Computed values

HISS run on diamond cubic Si (No. 227), tin–vacancy pair (Va_Si–Sn_Si), net spin 1 μB at charge +1 and 2 μB at charge 0 (remark: it has rearranged away from the named sites; the spin is unsure) finished: mass-weighted displacement ΔQ between the charge states (+1/0) = 2.63 amu^½ Å, largest displacement of an atom between the charge states (+1/0) = 0.23 Å
HSE06 run on monoclinic HfO2 (No. 14), sodium dopant on a hafnium site, net spin 2 μB at charge +1 and 1 μB at charge 0 (remark: the same atoms are lower as another defect) finished: mass-weighted displacement ΔQ between the charge states (+1/0) = 4.71 amu^½ Å, largest displacement of an atom between the charge states (+1/0) = 0.59 Å
r2SCAN run on β-Si3N4 (No. 176), hydrogen-phosphorus pair (H_i–P_Si), net spin 0 μB at charge +2 and 1 μB at charge +1, in a metastable form at charge +1 (remark: one charge is never the lowest (negative U); the pair isn't bound at some charges) finished: mass-weighted displacement ΔQ between the charge states (+2/+1) = 2.14 amu^½ Å, largest displacement of an atom between the charge states (+2/+1) = 0.23 Å
r2SCAN run on ZnGaInO4 (No. 10), sulfur dopant on an oxygen site, with its cations ordered, on the O site with 2 Ga + 2 Zn neighbours at a mean 2.03 Å, net spin 0 μB at charge +2 and 1 μB at charge +1, in a metastable form at charge +2 (remark: one charge is never the lowest (negative U); one charge would lose its carrier to a band) finished: mass-weighted displacement ΔQ between the charge states (+2/+1) = 8.84 amu^½ Å, largest displacement of an atom between the charge states (+2/+1) = 0.68 Å
DD-r²SCAN run on alpha-quartz SiO2 (P3221), vacancy of Si, net spin 0 μB at charge 0 and 1 μB at charge -1, in a metastable form at charge 0 (remark: may be a broken-symmetry spin state; one charge is never the lowest (negative U)) finished: mass-weighted displacement ΔQ between the charge states (0/-1) = 12.68 amu^½ Å, largest displacement of an atom between the charge states (0/-1) = 0.76 Å
r2SCAN run on 4H-SiC (No. 186), tungsten at an interstitial site, net spin 0 μB at charge +4 and 1 μB at charge +3 (remark: an unsure charge correction; one charge would lose its carrier to a band) finished: mass-weighted displacement ΔQ between the charge states (+4/+3) = 2.33 amu^½ Å, largest displacement of an atom between the charge states (+4/+3) = 0.15 Å
HSE06 run on C vacancy near the interface of SiO2 on 4H-SiC(11-20), 0.8 Å into the 4H-SiC from interface 2, at a site bonded to 1 O + 3 Si (remark: one site in one model; a metastable level; a charge may be bound only by the small cell; an unsure charge correction; this method missed its lab check; includes rebonding) finished: mass-weighted displacement ΔQ between the charge states (-2/-3) = 8.5 amu^½ Å
HISS run on wurtzite GaN (P63mc), vacancy of Ga next to interstitial H, net spin 2 μB at charge 0 and 1 μB at charge -1 (remark: the spin is unsure) finished: mass-weighted displacement ΔQ between the charge states (0/-1) = 1.89 amu^½ Å, largest displacement of an atom between the charge states (0/-1) = 0.14 Å